Formula & Symmetry & Case & Functional & Median free path ℓ of the phonons that carry heat [nm] & Median group velocity of heat-carrying phonons [km s⁻¹] & Median lifetime of heat-carrying phonons [ps] \\
\hline
Eu$_{4}$OBr$_{6}$ & P6$_{3}$mc, No. 186 & for T = 300 K & r2SCAN+rVV10 & 15 & 1.4 & 8.9 \\
ordered Sr$_{0.2}$Ca$_{0.8}$O & C2/m, No. 12 & for T = 300 K & r2SCAN & 32 & 3.9 & 7.3 \\
tin(IV) iodate (Sn(IO$_{3}$)$_{4}$) & P$\bar{1}$, No. 2 & for T = 300 K & r2SCAN+rVV10 & 8.2 & 2.1 & 3.9 \\
palladium sulfate (PdSO$_{4}$) & P4$_{2}$/m, No. 84 & for T = 300 K & r2SCAN & 45 & 2.5 & 17 \\
ordered Mg$_{0.5}$Zn$_{0.5}$Te & P3m1, No. 156 & for T = 300 K & r2SCAN+rVV10 & 87 & 1.8 & 50 \\
CuAgSr$_{2}$O$_{4}$ & P4/mmm, No. 123 & for T = 300 K & r2SCAN & 10 & 2.8 & 4.2 \\
chalcopyrite cadmium tin phosphide & - & for T = 600 K & r2SCAN+rVV10 & 120 & 2.4 & 53 \\
BaSiS$_{3}$ & C2/c, No. 15 & for T = 300 K & r2SCAN+rVV10 & 49 & 2.0 & 20 \\